First-principles data

Li4Ti2V3O10 (space group P-1), (001) facet, on: anion
functional: r²SCAN+U
E_ads(H) on an anion: 0.82 eV

ScMoO3 (space group R-3), (01-12) facet, on: anion
functional: r²SCAN+U
E_ads(H) on an anion: 0.05 eV